DFT results

## amorphous SiO2 with 4.1 Si-CH3 per nm², recoil ejection of Si(CH3)2 from the surface, kick along the outward normal to the group Si(CH3)2 as a whole, which has 2 Si-O bonds to the surface and whose Si lies 2.64 Å below the highest atom, 1.45 nm² cell at 0 K, one trajectory after a recoil of 15.83 eV
r²SCAN molecular dynamics results
remark: a learned potential made the glass
spin magnetic moment within the atom-centered spheres of the Si(CH3)2 at 7.45 fs into the trajectory: 0.00 Bohr magnetons
spin magnetic moment within the atom-centered spheres of the Si(CH3)2 at 15.94 fs into the trajectory: 0.00 Bohr magnetons
spin magnetic moment within the atom-centered spheres of the Si(CH3)2 at 24.02 fs into the trajectory: 0.00 Bohr magnetons
spin magnetic moment within the atom-centered spheres of the Si(CH3)2 at 35.1 fs into the trajectory: 0.00 Bohr magnetons
spin magnetic moment within the atom-centered spheres of the Si(CH3)2 at 46.32 fs into the trajectory: 0.00 Bohr magnetons
spin magnetic moment within the atom-centered spheres of the Si(CH3)2 at 57.96 fs into the trajectory: 0.00 Bohr magnetons

## the reaction Ta(NH2)(HI)I3* → Ta(NH2)I3* + HI* on N-terminated ε-TaN(10-11)
rev-vdW-DF2 results
remark: this method missed its lab check; further bonds break past the saddle
intrinsic activation energy of the surface step, from the adsorbed reactant: 0.20 eV

## β-silicon nitride, Si-on-N antisite (Si_N), defect charge -1, N site with CN = 3, host d(N–Si) = 1.73–1.74 Å
r²SCAN results
remark: such values missed their lab check; the frozen core may make Si's shifts 10 to 20% too large
initial-state chemical shift of the silicon 2p binding energy for one atom 0.5 Å from the centre of the defect, referenced to the perfect lattice: -4.56 eV
initial-state Si 2p BE shift vs. the perfect crystal (avg. of 2 atoms, 1.9 Å from defect center): -1.47 eV
initial-state chemical shift of the silicon 2p binding energy for one atom 2.0 Å from the centre of the defect, referenced to the perfect lattice: -1.32 eV
initial-state chemical shift of the silicon 2p binding energy for one atom 3.0 Å from the centre of the defect, referenced to the perfect lattice: -0.35 eV
initial-state chemical shift of the silicon 2p binding energy for one atom 3.6 Å from the centre of the defect, referenced to the perfect lattice: -0.28 eV

## NiPr2⁺ (rearranged structure) + GeCl3⁻ ion-pair channel of electron collisions with GeCl3(NiPr2) in the gas phase
r²SCAN-D4//ωB97X-D3(BJ) results
remark: not checked against measurements
0 K thermochemical threshold energy: 4.22 eV

## the gas-phase dissociation BCl(NMe2) → B(NMe2) + Cl
CCSD(T)//ωB97X-D3(BJ) results
remark: not checked against measurements
bond dissociation energy at 0 K: 3.64 eV

## substitutional nitrogen impurity (N_O) in an amorphous oxide of In and Ga in the atomic ratio 2:1
HISS results
remark: a learned potential made the glass; not checked against measurements, and a related check on crystals missed; the sites that gave a value needn't be typical
RMS deviation of the O vacancy filling reaction energy from its site average (source ½N2, q = 0 unfilled and -1 filled, electron chemical potential at the CBM): 0.73 eV
RMS deviation of the O vacancy filling reaction energy from its site average (source ½N2, q = +2 unfilled and -1 filled, electron chemical potential at the CBM): 0.71 eV

## reaction B(O)H(g) + e⁻ → BO⁺(g) + H(g) + 2e⁻
B2GP-PLYP-D3(BJ)//ωB97X-D3(BJ) results
remark: not checked against measurements
0 K thermochemical threshold energy: 17.77 eV

## gaseous [FeCl3]2
ωB97M-V//PBE0-D3(BJ) results
remark: spin-contaminated; a ground state's spin is unsure
energy of the undecet relative to the singlet: 5.2 kJ/mol

## amorphous InGaZnO4 cooled from the melt at 270 K/ps, O atom (bonded to 1 In and 2 Ga at 1.85 to 2.09 Å), pristine, quenched model 6
r²SCAN with semicore states results
remark: such values missed their lab check; a learned potential made the glass
¹⁷O quadrupole coupling constant (C_Q): 6.09 MHz

## bare W(110) slab, reaction [C2H3O2]* + HfCp(OMe)3 → OMe* + [C2H3O2]Hf(C5H5)(OMe)2* (HfCp(OMe)3 = (cyclopentadienyl)trimethoxohafnium) at a full inhibitor layer of acetic acid (bound by AcOH → C2H3O2* + ½ H2; 7.4 per nm²), A = 1.48 nm² per cell
optB88-vdW//r²SCAN+rVV10 results
remark: not checked against measurements; from a constrained structure, not a true saddle
apparent barrier (transition state vs. separated reactants): 4.66 eV
activation barrier relative to the adsorbed state: 5.36 eV

## H loss from C2H2* to give CHC* and H* on the Si-terminated (10-11) facet of hexagonal-phase MoSi2
RPBE//rev-vdW-DF2 results
intrinsic activation energy of the surface step, from the adsorbed reactant: 1.62 eV
ETS relative to the gas-phase reactant: -0.45 eV

## wurtzite AlN [P63mc], Gd on Al's site, neutral
r²SCAN results
smallest eigenvalue of the on-site force-constant matrix of Gd: 21.4 eV/Å²
Gd self-force constant in the principal direction of intermediate stiffness: 25.3 eV/Å²
largest eigenvalue of the on-site force-constant matrix of Gd: 25.3 eV/Å²

## interstitial F in amorphous In-Ga-Zn oxide (In:Ga:Zn = 5:1:3), Fermi level at the conduction band minimum, against ½F2
HSE06 results
remark: a learned potential made the glass; not checked against measurements
site-to-site variation (standard deviation) of ΔHf for the defect with charge -1: 0.29 eV

## otherwise H-covered Si(110), band of the Si-Cl stretch of Cl bonded to Si (mixed with the motion of the slab's own bonds; one mode per cell) at the reacting site after the step SiH3Cl(g) → SiH3* + Cl* (at two bonded surface atoms (bare Si and bare Si)), 1.3 nm² cell
r²SCAN+rVV10 results
remark: the product may have lower forms
harm. freq.: 502 cm-1

## 3C-gallium phosphide, P vacancy defect (Vac_P), charge +2, spin 1/2, about C3v symmetry, nucleus: Ga with 3 P at 2.31 Å, with the most spin, mean of 3 alike
HSE06 results
remark: this charge is never the stable one; the isotropic part lacks core polarization
gallium-69 contact hyperfine constant: 68.7 MHz
⁶⁹Ga anisotropic hyperfine parameter b (A∥ = a + 2b): 29.5 MHz

## gas-phase insertion Co(tmeda)Cl2 + SiCl2 → Co(SiCl3)(tmeda)Cl, tmeda: tetramethylethylenediamine
collision theory for hard spheres 5 Å across results
remark: not checked against measurements; no saddle was found, and the real rate may be far lower; may be far slower at low pressure
upper bound on log10(k∞/cm³ molecule⁻¹ s⁻¹) at 100 °C: -9.6
upper bound on log10(k∞/cm³ molecule⁻¹ s⁻¹) at 200 °C: -9.5
upper bound on log10(k∞/cm³ molecule⁻¹ s⁻¹) at 300 °C: -9.5
upper bound on log10(k∞/cm³ molecule⁻¹ s⁻¹) at 400 °C: -9.5